| crystal | symmetry | system | functional | remark | result |
|---|---|---|---|---|---|
| Li2BaGeO4 | I-42m | - | PBEsol | - | mean electron mass 0.45 electron masses |
| HgCdSeTe | #115 | Te-site I (ITe) (next to 4 Hg), 1 out of 8 | r2SCAN | - | lattice constant a 4.529 Å; lattice constant c 12.80 Å; mean distance from the doped site to its 4 nearest neighbours 3.147 Å; change in volume per atom 1.857 % |
| Cu2CdIn2Se5 | Cm | - | HSE12 | - | mean electron mass 0.09 electron masses |
| (0001) Fe6ScGe4 surface | #166 | d_slab = 6.5 Å | PBEsol+DMFT | not the ground state | largest lasting moment of a d shell in the paramagnet 1.856 μB; largest instantaneous moment of a d shell 2.402 μB; mass enhancement of the quasiparticles 4.475 |
| (10-10) Ga6P5As surface | #157 | d_slab = 11.6 Å | HSE06 | - | electron affinity 3.65 eV |
| ZnCaBaNSb | #11 | - | PBEsol | - | volume 24.3 Å³ per atom |
| ScY3O6 | #148 | - | LAK | - | volume 14.5 Å³ per atom |
| Ac4O4BrCl3 | #107 | - | HSE06 | doubtful: it includes the strain energy of another functional's geometry | energy of mixing from AcOBr and AcOCl in the P4/nmm structure 5.041 meV/atom |
| Ni7Mo | #225 | neutral antisite Ni on the Mo sublattice (NiMo), supercell of 32 atoms | optPBE-vdW | - | density of states within about 0.4 eV of the Fermi level 1.558 states/eV per atom; spin polarisation near the Fermi level -25.13 %; net spin moment of the cell 7.889 μB; largest spin moment on one atom 0.590 μB |
| WTaS3Se | #6 | - | rVV10 | - | density of states within about 0.2 eV of the Fermi level 0.416 states/eV per atom; shear modulus (Hill average) 32.81 GPa; Young's modulus (Hill average) 82.11 GPa; Poisson's ratio (Hill average) 0.251 |
| ZnHg2In3P3S3 | Cm | - | r2SCAN | - | volume 24.8 Å³ per atom |
| Cu2Au7 | #162 | Au-site Zn (ZnAu) (next to 6 Au and 6 Cu), 1 out of 21 | r2SCAN | - | density of states within about 0.4 eV of the Fermi level 0.281 states/eV per atom |